{"compound": "amorphous AlOF", "system": "reaction Al* + 3 F* + 2 Sn(acac)2(g) → Al vacancy + AlF(acac)2(g) + 2 SnF(acac)(g) at a top Al atom (originally bonded to 4 F and 2 O), after surface restructuring, in a cell of 1.39 nm²", "method": "HSE06-D3(BJ)//r²SCAN+rVV10", "remark": "r2SCAN+rVV10 missed its lab check on which materials etch; one site of one small amorphous model", "overall reaction energy per atom removed [eV]": 3.72}
{"compound": "amorphous-phase HfO2, θ(F) = 6.7 nm⁻²", "system": "reaction Hf* + 4 F* + 4 Zn(C2H5)2(g) → Hf vacancy + Hf(C2H5)4(g) + 4 ZnF(C2H5)(g) at a top Hf atom (originally bonded to 5 F and 1 O), 1.19 nm² surface cell", "method": "r²SCAN+rVV10", "remark": "this method missed its lab check on which materials etch; one patch of a glass that a learned potential made; the surface is metastable, as it has a lower form", "overall reaction energy per atom removed [eV]": 9.19}